Computed values

1. Zr4MoCN4 (Imm2): PBEsol enthalpy of formation -1.49 eV per atom
2. cubic Ag3TlZrS4 (P-43m), -0.5% equibiaxial strain in (001): PBEsol hole effective mass mh* harmonically averaged over directions 0.743 m_0, ΔE vs. the undeformed cell 0.335 meV per atom, mean in-plane stress σ∥ (positive = tensile) -0.370 GPa
3. trigonal WTiSi2C4 (P3m1), ordering with P3m1 symmetry, 30% of pairs unlike: r2SCAN (remark: doubtful: the average over energy may be far from the value at the Fermi level itself, and can even change the other way) electronic DOS in a window of about ±0.4 eV centered on the Fermi energy 0.304 states/eV per atom
4. Mg3HgZnS5 (R3m): HSE06 theoretical electronic band gap 2.26 eV
5. PbPd6Bi (Amm2): MACE-MPA-0 (machine-learned potential) transverse wave speed cT in a polycrystalline solid 1.784 km/s, θD from elastic constants 229.4 K
6. tetragonal CaSnS2 (P4/nmm), relaxed from the Pmn2_1 phase: vdW-DF-cx Hill shear modulus 32.83 GPa, E_VRH 82.81 GPa, C11 107.1 GPa, C12 52.55 GPa, C13 16.43 GPa
7. monoclinic La2YLi3O6 (C2/m): PBEsol enthalpy of formation -2.83 eV per atom
8. tetragonal Y2AsP (P4/mmm): RPA@r2SCAN enthalpy of formation -1.78 eV per atom
9. tetragonal PbSnTe2 (P4/mmm): HSE06 cell volume per atom 33.4 Å³ per atom
10. triclinic Zn3SnHg2S6 (P1): PBEsol (remark: without LO-TO splitting) highest optical phonon frequency at Γ 325 1/cm
11. orthorhombic MgZr6Al (Amm2): MS-PBEl (remark: doubtful: it includes the strain energy of another functional's geometry) enthalpy of formation -0.15 eV per atom
12. monoclinic HfSnSe2Te2 (Cm): r2SCAN+rVV10 electronic DOS in a window of about ±0.2 eV centered on the Fermi energy 0.197 states/eV per atom
13. V3W5 (Im-3m): r2SCAN enthalpy of formation -0.09 eV per atom
14. trigonal Gd2CN2O2 (P-3m1), +1.6% biaxial strain in (0001), no Poisson relaxation: r2SCAN magnetic moment 2.00 Bohr magnetons per atom
15. tetragonal Ti2Ru8Zn3InGa2 (I4/mmm): r2SCAN electronic DOS in a window of about ±0.4 eV centered on the Fermi energy 0.967 states/eV per atom
16. rhombohedral MnPd2Al4 (R-3m): LDA electronic DOS in a window of about ±0.2 eV centered on the Fermi energy 0.643 states/eV per atom, spin polarization near the Fermi level -67.11 %, highest spin moment of any atom 1.770 Bohr magnetons, magnetocrystalline anisotropy energy (MAE, easy axis positive) -0.014 meV per atom, K_MCA (> 0 for an easy axis) -0.155 MJ/m³, mL (most magnetic element) 0.050 Bohr magnetons
17. orthorhombic La2CoN3 (Immm): MACE-MPA-0 (machine-learned potential) cell volume per atom 14.6 Å³ per atom
18. K3AsP2 (C2/c), -0.8% uniaxial strain along [100]: HSE06 theoretical minimum direct band gap 1.148 eV
19. orthorhombic La8IrRuZn6 (Cmmm), P = 1 GPa: vdW-DF-cx electronic DOS in a window of about ±0.4 eV centered on the Fermi energy 0.774 states/eV per atom
20. triclinic AgInSe2 (P1): MACE-MPA-0 (machine-learned potential) energy relative to the R3m ordering -29.93 meV per atom
21. Ag8Sn3 (C2/m): MS0 (remark: doubtful: it includes the strain energy of another functional's geometry) enthalpy of formation -0.03 eV per atom
22. trigonal SnSiTe3 (P-31m), -1.5% equibiaxial strain in (0001): r2SCAN+rVV10 cell volume per atom 31.1 Å³ per atom
23. hexagonal Al2TeSe (P63mc): GW (G₀W₀@HSE06) theoretical minimum direct band gap 2.871 eV
24. triclinic C3H5N9 (P-1), +3% biaxial strain in (001), no Poisson relaxation: evGW0@r2SCAN theoretical minimum direct band gap 7.210 eV